r²SCAN predicts that orthorhombic BaSi2 (+1.5% uniaxial deformation along [001], cell otherwise fixed) has a lowest ω_opt(Γ) (< 0 if imaginary) of 53.27 1/cm.

PET-OMat-S (machine-learned potential) gives rhombohedral Nb6CN5 (R32, rhombohedral) (remark: without LO-TO splitting) a top zone-centre optical mode of 662 1/cm.

PET-OMAD-S (machine-learned potential) predicts that tetragonal YCu2Si2 (yttrium copper silicide) (I4/mmm, tetragonal) (remark: without LO-TO splitting) has a top zone-centre optical mode of 460 1/cm.

PBEsol predicts that KNa2P (Fm-3m) has a lowest ω_opt(Γ) (< 0 if imaginary) of 126.8 1/cm and a linear birefringence (e-ray index minus o-ray index) of 0.000.

HISS predicts that beta-As2Te3 (R-3m, rhombohedral) (-0.8% (0001) biaxial strain) has a theoretical VBM–CBM gap of 0.62 eV. When unstrained As2Te3 (amorphous) is measured, the optical gap is 0.83 eV (298 K, Tauc gap).

PBEsol predicts that SrMg2Ti2O7 (Imm2) (-2% uniaxial strain along [100]) has a lowest ω_opt(Γ) (< 0 if imaginary) of 67.42 1/cm, a relative permittivity εr (electronic contribution, averaged over directions) of 4.946 and a mean long-wavelength refractive index of 2.224.

PBEsol0 gives cubic Ni2GeO4 (Fd-3m, cubic) ((001) plane strained biaxially by +2%, remaining dimensions unchanged) (remark: without LO-TO splitting) a top zone-centre optical mode of 750 1/cm.

PBEsol predicts that rhombohedral Ba2OsBiO6 (barium osmium bismuth oxide) (R-3, rhombohedral) (pressurized to 6 GPa) (remark: not the ground state; without LO-TO splitting) has a top zone-centre optical mode of 751 1/cm.